First-principles data

Calculations on the reaction Ru(CH2CHCHCH2)(PhEt)* → Ru(cyclo[C(CHCH3)CHCHCHCHCH])(CH2CHCHCH2)* + H* on Ru(0001) precovered with 7.5 O per nm² (1.59 nm² cell, PhEt: ethylbenzene) with RPBE//rev-vdW-DF2 yield a TS energy vs. gas-phase reactant of 1.20 eV and a TS energy shift, covered minus clean surface, gas-referenced of 1.04 eV.
Calculations on an interstitial C defect in the near-interface region of a SiO₂/4H-SiC(1-100) stack (1.0 Å past interface 1 into the amorphous SiO₂, for q = +2 bound to 1 C + 1 O, for q = -2 bound to 1 O) with r2SCAN meta-GGA (remark: one site in one model; includes a wider rearrangement of the stack; its rebonding leaves an atom further out short of a bond; the same calculation in HSE06 missed its lab check) yield a +1/0 CTL referenced to the 4H-SiC VBM of 1.15 eV and a 0/-1 CTL referenced to the 4H-SiC VBM of 2.33 eV.